TiCrAl6 (P4/mmm), neutral Cr-on-Al antisite (next to 8 Al, 2 Cr and 2 Ti), 32-atom cell / PBEsol / average DOS within approximately ±0.4 eV of the Fermi level: 0.567 states/eV per atom / DOS spin polarization near EF: 10.02 % / total magnetization of the cell: 6.936 μB / largest on-site spin moment: 1.728 μB
Ir₃Y₅ (Cc), neutral Ir vacancy defect (10-fold site), simulation box of 32 atoms / r2SCAN / average DOS within approximately ±0.4 eV of the Fermi level: 0.724 states/eV per atom
Sn₄Au₂PdCo(0 1 0) (C2/m), 6.2 Å thick film / PBEsol / workfunction: 4.43 eV
Ni₃Sr₂, (100)-oriented slab, thickness ~8 Å, Ba replacing the outermost Sr atoms / PBEsol / average DOS within approximately ±0.2 eV of the Fermi level: 1.034 states/eV per atom / DOS spin polarization near EF: -38.99 % / largest on-site spin moment: 0.243 μB
Al₇As₃Sb₄ (R3m) / r2SCAN / cell parameter a: 4.219 angstrom / lattice constant c: 72.40 angstrom
Hg7Se2Te5 (P1) / r2SCANh (remark: doubtful) / calculated maximum gap around the Fermi energy: 0.214 eV / calculated energy of the lowest unoccupied state relative to the highest occupied state: 0.214 eV
RhBiF₆ (R-3), Hf replacing Bi, substituted fraction x = 1/4 / r2SCAN / cell parameter a: 5.253 angstrom / lattice constant c: 14.83 angstrom / mean dopant-site bond length (CN = 6): 2.012 angstrom / volume change per atom: 0.058 %
H2MnOCl2 (Pnma), (100) surface, 8.9 Å film / HSE06 / electron affinity χ: 2.26 eV
Ti2ZnO (Cmcm) / PBEsol / calculated Eg: 0.00 eV
Ga₃In₅Te₂Se₆ (P3m1), As replacing Te (next to 3 In), substituted fraction x = 1/6 / HSE06+D3(BJ) / calculated maximum gap around the Fermi energy: 0.729 eV / calculated energy of the lowest unoccupied state relative to the highest occupied state: 0.000 eV
ordered Hg₀.₂₅Zn₀.₇₅S (R3m), neutral Zn antisite on the Hg site (site 1 of 2), 48-atom supercell, elemental reference states / PBEsol / energy of formation: -1.50 eV
PdRu₃Zr₂Si₃ (Amm2), neutral Zr vacancy defect, 36-atom supercell, elemental reference states / HSE06 (remark: doubtful: it includes the strain energy of another functional's geometry) / energy of formation: 3.68 eV
Nb₂Na₂Se₃S (P3m1) / HSE06 / calculated maximum gap around the Fermi energy: 0.990 eV / calculated energy of the lowest unoccupied state relative to the highest occupied state: 0.990 eV
CuInCrS4 (Imma) / HSE06 / average DOS within approximately ±0.4 eV of the Fermi level: 0.197 states/eV per atom / DOS spin polarization near EF: 49.79 % / largest on-site spin moment: 2.952 μB
FeSeS (P2₁3), neutral Se vacancy defect, simulation box of 24 atoms / rMS-RPBEl / total magnetization of the cell: 6 μB / largest on-site spin moment: 2.015 μB
ordered Sn₀.₅Ge₀.₅ (C2/m) / r2SCAN / cell parameter a: 14.30 angstrom / length of lattice vector b: 4.334 angstrom / lattice constant c: 7.518 angstrom / theoretical density: 5.532 g/cm3 / nearest-neighbor distance averaged over all atoms: 2.562 angstrom / angle between the a and c axes of the conventional cell: 99.69 deg
Sb2S2Te (R3m), sheet, 1 layer / vdW-DF3-opt2 / calculated Eg: 0.93 eV
GaNiIrMg (F-43m), Ca replacing Mg, 12.5% Ca doping / r2SCAN / cell parameter a: 6.028 angstrom / mean dopant-site bond length (CN = 8): 2.701 angstrom / volume change per atom: 2.045 %
Ga₇Te₁₀ (R32), vanadium replacing Te (site 4 of 5), substituted fraction x = 1/20 / HSE06 / calculated maximum gap around the Fermi energy: 0.830 eV / calculated energy of the lowest unoccupied state relative to the highest occupied state: 0.830 eV / total magnetization of the cell: 3 μB / largest on-site spin moment: 2.584 μB
Ni₅Pt₂Co₂ (C2/m) / EAM (force field) / frequency of the lowest Γ-point optical mode (negative values denote imaginary frequencies): 96.82 cm^-1
ZnCd₆S₄Se₃ (R3m), neutral Cd vacancy defect (site 4 of 6), simulation box of 42 atoms / r2SCAN+D4 (remark: doubtful: the moment doesn't fit the electron count, so bands are partly filled on this k-mesh) / total magnetization of the cell: 1.194 μB / largest on-site spin moment: 0.202 μB
InZnY₂ (Fm-3m), neutral H interstitial, simulation box of 32 atoms / r2SCAN / maximum host-atom displacement Δr_max: 0.275 angstrom
AlCdSbSe (R3m) / PET-OMAD-S (machine-learned potential) / single-crystal elastic constant C44: 17.69 GPa / Poisson's ratio νH in the Hill approximation: 0.320 / aggregate compressional wave velocity VP: 3.946 km/s / polycrystalline transverse sound velocity: 2.031 km/s / ΘD (elastic): 221.7 K
CsCl-type InPd, Bi replacing Pd, substituted fraction x = 1/16 / v2-sregTM / average DOS within approximately ±0.4 eV of the Fermi level: 0.337 states/eV per atom
Ga₂AlV₂ (P1) / r2SCAN / average volume per atom: 14.3 Å³/atom
W₃Nb₂Ta(1 1 0) (P4/mmm), 6.8 Å thick film / PBEsol / surface energy per unit area: 3.13 J m-2
Au5Ag7 (Pmm2), neutral Ag vacancy (site 2 of 5), 36-atom cell, Ag-rich / PBEsol / energy of formation: 1.07 eV
InFeTi₂ (P-1) / HSE06 / average DOS within approximately ±0.4 eV of the Fermi level: 0.454 states/eV per atom
Nb₂LiKO₆ (R3) / M08-SO / calculated Eg: 8.85 eV
ordered Zr₀.₂₅Ti₀.₇₅N (Cmmm), O replacing N (next to 5 Ti and 1 Zr), 25% O doping / LDA / average DOS within approximately ±0.4 eV of the Fermi level: 0.369 states/eV per atom
IrMn₂N(11-20) (P-6m2), 6.6 Å thick film / MACE-MPA-0 (machine-learned potential) / surface energy per unit area: 2.38 J m-2
CdLiCsO₂(0 1 0) (P-1), 11.2 Å thick film / HSEsol / electron affinity χ: 1.82 eV